First-principles data

We ran scalar-relativistic r²SCAN on an isolated pair of neutral Y and Ag atoms (lowest electronic state found, positive if the Ag end is positive) and found that its dipole at 0.3 Å internuclear separation is 2.77 D, its dipole at 0.35 Å internuclear separation is -1.35 D, its dipole at 0.4 Å internuclear separation is 1.38 D, its dipole at 0.45 Å internuclear separation is -1.65 D, its dipole at 0.5 Å internuclear separation is -1.90 D and its dipole at 0.6 Å internuclear separation is -3.97 D. We ran ωB97X-D3(BJ) on the gas-phase silylation Ru(EtCp)(dmpd) + SiH4 → Ru(EtCp)(SiH3) + Hdmpd (Hdmpd: 2,4-dimethyl-1,3-pentadiene, dmpd: 2,4-dimethylpentadienyl) and found that its ΔS of reaction at 1 bar and 298 K is 87.2 J/(mol K) and its reaction zero-point energy change ΔE$_{ZPE}$ is -2.1 kJ mol⁻¹. We ran HSE06 on interstitial Cu in m-hafnia (charge 0, spin 1/2, about C1 symmetry, nucleus: Hf with 7 O at 2.08 to 2.26 Å and 1 Cu at 2.70 Å, 2.7 Å from the atom with the most spin) (remark: hardly checked against measurements for such a metal; this charge is never the stable one; the orbital term is left out, and may be large; the isotropic part lacks core polarization) and found that its hafnium-177 hyperfine interaction tensor eigenvalue closest to zero is 4.25 MHz, its principal component of A(¹⁷⁷Hf) with the second-largest magnitude is -6.40 MHz and its ¹⁷⁷Hf principal hyperfine coupling constant (largest in magnitude) is -8.92 MHz. We ran transition-state theory on optB88-vdW//r²SCAN+rVV10 on tricarbonyl(trimethylenemethane)ruthenium adsorbed on a full inhibitor layer of HCOOH (bound by HCOOH → CHO2* + ½ H2; 7.6 per nm²) on clean (0001) surface of ruthenium (slab cell with a surface area of 1.57 nm²) (remark: not checked against measurements; with estimated vibrations) and found that its E$_a$(molecular desorption, 250 °C) in the Arrhenius rate law is 0.57 eV, its log10 of the rate coefficient for molecular desorption in s⁻¹ at 150 °C is 10.7, its log10 of the rate coefficient for molecular desorption in s⁻¹ at 250 °C is 12.0 and its log10 of the rate coefficient for molecular desorption in s⁻¹ at 350 °C is 12.9.